crystal & space group & case & theory & remark & isotropic ⁶⁹Ga hyperfine coupling a [MHz] & axial ⁶⁹Ga hyperfine coupling b (A∥ = a + 2b) [MHz] \\
\hline
beta-gallium(III) oxide & C2/m, monoclinic & Ga-site Ta (TaGa), charge +1, spin 1/2, on the Ga site with 6 O at a mean 2.00 Å, about Cs symmetry, nucleus: Ga with 4 O at 1.82 to 1.89 Å, 3.49 Å from the atom with the most spin, mean of 2 alike & DD-PBE0 on HSE06 geometries & sensitive to the k-mesh; rough, as it's sensitive to the k-mesh; the isotropic part lacks core polarization & 11.4 & 0.59 \\
wurtzite gallium(III) nitride & P63mc, hexagonal & Li–vacancy defect pair (LiGa–VN), charge 0, spin 1/2, about Cs symmetry, nucleus: Ga with 3 N at 1.89 to 1.90 Å, 3.47 Å from the atom with the most spin & DD-PBE0 on HSE06 geometries & this charge is never the stable one; the isotropic part lacks core polarization & 57.2 & 27.8 \\
ZB gallium(III) arsenide & - & B–Ga defect pair (BGa–GaAs), charge -1, spin 1/2, about Cs symmetry, nucleus: Ga with 1 B at 2.12 Å and 3 Ga at 2.43 to 2.54 Å, part of the defect and with the most spin & PBEsol on HSE06 geometries & the isotropic part lacks core polarization & 3.38 & 55.0 \\